Computed values

Within RPBE//rev-vdW-DF2, TiBr* → Ti* + Br* on Al-terminated Al3Ti(110) with 5.7 Al(CH3)/nm² precoverage (lateral cell area: 1.4 nm²) (remark: the layer rearranges into a lower form than its reference; the layer has a lower arrangement that the search missed; the barrier may be too high, as the path starts above the reactants' lowest state; the saddle has no imaginary mode on a rigid slab; counts from the reactant's rearranged layer; the top may be too high, as its layer is in a higher form than the reactant's; the search may have missed a lower arrangement of the layer) is found to have an activation barrier from the adsorbed reactant of 1.68 eV.

Within r2SCAN+rVV10, an isolated He atom on a suspended pristine bilayer of hexagonal SiO2 (at the penetration transition state) is found to have a widening of the opening (mean in-plane move of the nearest O atoms away from the guest) of 0.01 Å and a widening of the opening (mean in-plane move of the nearest Si atoms away from the guest) of 0.00 Å.

I-substituted SnO2 (P42/mnm, O-site dopant fraction x = 2.08%, N_I = 1.1×10²¹ cm⁻³) (periodic array of neutral dopants, undoped r2SCAN lattice, site symmetry m, no SOC) was studied in TASK on r2SCAN geometries (remark: not checked against measurements; another form is close in energy, and other methods may prefer it), where its shift on doping of the lowest level into which the valence band edge splits equals -0.135 eV, its spectral weight of the lowest level into which the valence band edge splits equals 65 %, its shift on doping of the second-lowest level into which the valence band edge splits equals 0.103 eV, its spectral weight of the second-lowest level into which the valence band edge splits equals 11 %, its shift on doping of the third-lowest level into which the valence band edge splits equals 0.301 eV and its spectral weight of the third-lowest level into which the valence band edge splits equals 11 %.

Within RPBE//rev-vdW-DF2, the reaction SiH3Cl* → SiH3* + Cl* on Si-terminated tetragonal MoSi2(112) precovered with 9.7 CO per nm² (lateral cell area: 1.24 nm²) (remark: the surface itself rearranges; the layer rearranges into a lower form than its reference; an adsorbed state may be short-lived; the layer has a lower arrangement that the search missed; counts from the reactant's rearranged layer; the top may be too high, as its layer is in a higher form than the reactant's; may include a further rebuilding of the surface; only an estimate, as no saddle converged; the reactant is unbound in this method, so this means little) is found to have an activation barrier from the adsorbed reactant of 2.68 eV.

Within RPBE//rev-vdW-DF2, CH3CH2I* → C2H5* + I* on Ru(0001) precovered with 2.9 tmm nm⁻² (1.02 nm² cell, tmm: trimethylenemethane) (remark: it binds differently on the clean surface) is found to have an energy of the transition state less that on the clean surface, both relative to the gas of 2.81 eV.

Cr on the Ga site (Cr_Ga) in GaSb (gallium(III) antimonide) (M_tot = 3 μ_B at q = 0, M_tot = 4 μ_B at q = -1) was studied in r2SCAN (remark: may be a broken-symmetry spin state), where its mass-weighted displacement ΔQ between the charge states (0/-1) equals 2.70 amu^½ Å and its largest displacement of an atom between the charge states (0/-1) equals 0.10 Å.

Within TASK on r2SCAN geometries, GaAlAs2:Si (P-4m2, 6.25% of As sites, [Si] = 1.4×10²¹ cm⁻³) (ordered alloy phase, periodic dopants in the neutral charge state, undoped r2SCAN lattice vectors, spin-orbit effects omitted) (remark: the same calculation in HSE06 missed its lab check) is found to have an optical effective mass (undoped host with as many holes in rigid bands) of 0.503 m_e and a unscreened plasma energy (undoped host with as many holes in rigid bands) of 1.94 eV.

An O atom (bonded to 3 Ga and 1 Zn; 2.46 Å from the defect) at an O vacancy (charge 0; the missing O was bonded to 1 In, 1 Ga and 1 Zn; nearest metals Ga at 1.5 Å, In at 1.6 Å, Zn at 2.2 Å, Ga at 3.3 Å and Ga at 3.6 Å) in amorphous InGaZnO_x (In/Ga/Zn molar ratio 1/4/1) was studied in HSE06 on r2SCAN geometries (remark: such values missed their lab check; a learned potential made the glass; the sign means little, as η is near 1), where its quadrupole coupling C_Q of ¹⁷O equals -2.52 MHz.

Within rev-vdW-DF2, the H_Si defect in the topmost plane of the Si-terminated (10-12) surface of TaSi2 (H in a side position in the vacancy, including vacancy formation) (remark: this method missed its lab check on pure metals) is found to have a substitution energy (H taken from gaseous ½ H2, Si returned to solid Si) of 0.71 eV and a segregation energy (from the like site 4.2 Å deep, negative if this site is favored) of -1.66 eV.

the gas-phase oxidative addition Rh(C2H4)2(acac) + N2H4 → Rh(C2H4)2(acac)(NH2)2 (acac: acetylacetonate) was studied in transition-state theory with Eckart tunneling on ωB97M-V//ωB97X-D3(BJ) (remark: this method missed its lab check on rates; spin-contaminated; may be far slower at low pressure), where its log10 of the rate constant in cm³ molecule⁻¹ s⁻¹ (100 °C, high-pressure limit) equals -44.1, its log10 of the rate constant in cm³ molecule⁻¹ s⁻¹ (200 °C, high-pressure limit) equals -37.8, its log10 of the rate constant in cm³ molecule⁻¹ s⁻¹ (300 °C, high-pressure limit) equals -33.6 and its log10 of the rate constant in cm³ molecule⁻¹ s⁻¹ (400 °C, high-pressure limit) equals -30.6.

SiH2F adsorbed on Pt(111) was studied in rev-vdW-DF2 (remark: this method missed its lab check), where its formation energy (against HF(g), SiH4(g) and H2(g)) equals -2.44 eV.

Within HSE06 ΔSCF on r2SCAN+rVV10 geometries, a C atom (in C2H6InO; bonded to 2 H, C and In) of the adsorbed product of the step O-InEt2* + H2O → O-InEt(OH)* + C2H6 (earlier: InEt3 binds at O-H and loses Et as C2H6) on hydroxylated (0001) slab of wurtzite ZnO (bridging OH: 5.6 nm⁻²) (surface coverage 0.92 nm⁻²) (remark: its lab check passed, but had no case like this; the slab has an unscreened polarization field; the slab's own field lowers the top's lines by roughly 0.2 eV against the substrate's; the product may have lower forms) is found to have a core-level C 1s binding energy (from the vacuum level of the adsorbate-free surface, calibrated to one measured line) of 287.83 eV.

Within rev-vdW-DF2, CH3 adsorbed on the Si-terminated NbSi2(10-12) surface pre-covered by 9.8 C nm⁻² (lateral cell area: 1.53 nm²) (remark: the surface itself rearranges; the layer rearranges into a lower form than its reference; the layer has a lower arrangement that the search missed; the search may have missed a lower arrangement of the layer; may include a further rebuilding of the surface; the layer is metastable) is found to have a net Bader charge on the adsorbate of -0.62 e, a work function change on adsorption of -0.09 eV and a highest harmonic wavenumber of the adsorbate of 3025 cm-1.

Si2Cl6 adsorbed on Si0.5Ge0.5(100), with OH on each dimer's Si and H on its Ge, on alternate sides of the row (coverage 0.82 per nm², intact) was studied in r2SCAN+rVV10 (remark: one random arrangement of the alloy), where its deformation energy of the surface equals 0.05 eV, its deformation energy of the adsorbate equals 0.12 eV, its interaction energy of the deformed adsorbate and surface equals -0.78 eV and its nonlocal dispersion term of the adsorption energy equals -0.46 eV.

A Si atom (bonded to 4 O, and to O of the surface) of intact adsorbed Si(OEt)4 on MgO(100) (clean surface) (surface coverage 0.71 nm⁻²) was studied in r2SCAN+rVV10, where its bond length Si-O equals 1.74 Å, its bond length Si-O (to the surface) equals 1.67 Å and its height above the adsorbate-free surface's top heavy atom equals 1.9 Å.

Within PBEsol, chlorine substituted on an Mo site at the coincidence interface of tetragonal MoSi2(110) with O-terminated low (α) quartz SiO2(0001) (interfacial solute density of one atom per 1.59 nm², 9:7 surface cells in coincidence at 19°, SiO2 side strained by 4.4% and 4%) (remark: not checked against measurements; an idealized interface, with no sites tried inside the SiO2; the partner has distorted; a lower, rearranged form isn't counted; the solute relaxes over 1 Å off that site) is found to have a segregation energy from a substitutional site in bulk MoSi2 (negative if bound) (most stable site) of -6.75 eV.